First-principles data

At the transition-state theory on r2SCAN+rVV10 level, tetrakis(dimethylamido)hafnium adsorbed on a full inhibitor layer of isopropanol (bound by iPrOH + OH* → C3H7O* + H2O; 5.0 per nm²) on a-HfO₂ slab with 6.7 surface OH per nm² (1.19 nm² surface unit cell, gas-phase pressure of 10 Pa) (remark: not checked against measurements; one patch of a glass that a learned potential made; with estimated vibrations) shows a base-10 logarithm of the equilibrium fractional coverage of the intact adsorbate at 250 °C, without reactions of -9.0.

According to transition-state theory on optB88-vdW//r2SCAN+rVV10, the reaction Mo(MeCp)(CO)2(NO) → Mo(MeCp)(CO)(NO)* + CO (Mo(MeCp)(CO)2(NO) = dicarbonyl(methylcyclopentadienyl)(nitrosyl)molybdenum) at a full inhibitor layer of bis(dimethylamino)dimethylsilane (bound by SiMe2(NMe2)2 + H* → SiC4H12N* + C2H7N; 2.1 per nm²), less one molecule per cell, on a-SiO₂ slab with 4.1 surface OH per nm² (1.45 nm² surface unit cell, gas-phase pressure of 10 Pa) (remark: not checked against measurements; one patch of a glass that a learned potential made; the reference layer relaxed to a lower form; the slab has a lower form; with estimated vibrations) has a log10 of the site-normalised net rate (s⁻¹) at 150 °C, parallel reactions not considered of -14.9, a log10 of the site-normalised net rate (s⁻¹) at 250 °C, parallel reactions not considered of -12.5 and a log10 of the site-normalised net rate (s⁻¹) at 350 °C, parallel reactions not considered of -10.8.

According to transition-state theory on optB88-vdW//r2SCAN+rVV10, the reaction [C4H7O2]* + Hf(NMe2)4 → NMe2* + [C4H7O2]Hf(NMe2)3* (Hf(NMe2)4 = tetrakis(dimethylamido)hafnium) at a full inhibitor layer of butanoic acid (bound by nPrCOOH → C4H7O2* + ½ H2; 6.1 per nm²) on clean copper (111) surface (1.48 nm² surface unit cell, gas-phase pressure of 10 Pa) (remark: not checked against measurements; a surface atom is drawn up, over an unknown barrier; from a constrained structure, not a true saddle; with estimated vibrations) has an Arrhenius activation energy for reaction from the adsorbed state (250 °C) of 3.56 eV, a lg(k/s⁻¹) for the reaction starting from the adsorbed state, 250 °C of -24.4 and a lg of the reactive collision probability at the surface at 250 °C of -37.0.

According to r2SCAN+rVV10, the reaction [C8H17O3P]H* + MoCl5 → [C8H17O3P]MoCl4* + HCl at a full inhibitor layer of octylphosphonic acid (bound by OctPO3H2 → PC8H18O3* + ½ H2; 5.0 per nm²), less one molecule per cell, on bare TiN(100) surface (surface cell area 1.78 nm²) (remark: not checked against measurements; an unconfirmed saddle) has an ETS relative to the separated reactants of -0.53 eV.

According to transition-state theory on r2SCAN+rVV10, MoCl5 adsorbed on a full inhibitor layer of (3-aminopropyl)triethoxysilane (bound by APTES → SiC7H18NO2* + C2H5O*; 1.3 per nm²) on bare W(110) (1.48 nm² cell, gas at 10 Pa) (remark: not checked against measurements; the adsorbed precursor is ionized, so this holds only at about one per cell; the reference layer relaxed to a lower form; with estimated vibrations) has a base-10 logarithm of the equilibrium fractional coverage of the intact adsorbate at 400 °C, without reactions of 0.0.

At the r2SCAN+rVV10 level, bis(hexafluoroacetylacetonato)copper adsorbed on a full inhibitor layer of aniline (bound by aniline → C6H6N* + ½ H2; 1.9 per nm²) on clean ruthenium (0001) surface (surface cell area 1.57 nm²) shows a shortest distance from the molecule's Cu to the surface's Ru of 2.80 Å, a shortest distance from the molecule's O to the surface's Ru of 2.23 Å, a shortest distance from the molecule's Cu to an inhibitor's N of 1.89 Å, a vertical distance of the precursor's Cu above the undisturbed layer's highest heavy atom of 0.3 Å and a q_Bader of the adsorbed molecule of -0.93 e.

At the transition-state theory on r2SCAN+rVV10 level, the reaction HfCl4 → HfCl3* + Cl* at a full inhibitor layer of 3-hexyne (bound by hexyne + H* → C6H11*; 2.8 per nm²), less one molecule per cell, on model of the native oxide film on cobalt, wurtzite CoO(0001) with bridging OH at a surface density of 5.7 nm⁻² (1.40 nm² surface unit cell, gas-phase pressure of 10 Pa) (remark: not checked against measurements; with estimated vibrations) shows a log10 A (s⁻¹), reaction from the adsorbed state, 250 °C of 13.1 and a lg(k/s⁻¹) for the reaction starting from the adsorbed state, 250 °C of 10.2.